We ran r²SCAN on an interstitial Zn atom in B1 CdS and found that its volume that one added Zn atom takes up is 25.9 Å³ and its change of the cell's net moment with one Zn atom added is 0.00 μB.